With r2SCAN+rVV10, we obtain for the (0001) surface of Sb9Te (R-3m) a surface energy of 0.19 J/m².